DFT results

## Ag2CuAsS4 [I-4], electron carriers
r2SCAN+SOC results
remark: The undoped crystal's own electrons and holes change the coefficient by 10 μV/K or more up to 10¹⁸ per cm³ at 600 K and up to 10¹⁹ at 900 K, and the second set's often at heavier doping and lower temperature too. Those values hang on the gap, and on giving electrons and holes the same relaxation time. r2SCAN usually makes a gap too narrow. HSE06 gives these bands a gap of 1.34 eV
maximum PF/τ at 300 K with a Seebeck coefficient of at least 100 μV/K in magnitude: 1.4 ×10¹⁰ W/(m K² s)
maximum PF/τ at 600 K with a Seebeck coefficient of at least 100 μV/K in magnitude: 15 ×10¹⁰ W/(m K² s)

## La2P3N7 [C2/c]
r2SCAN meta-GGA results
clamped-ion dielectric permittivity ε(∞): 5.22
lattice contribution to the static dielectric constant: 9.26
RI: 2.29
birefringence Δn: 0.071
reflectivity below the band gap: 0.153
electronic part of the polarisability (αel): 20.8 Å³ per formula unit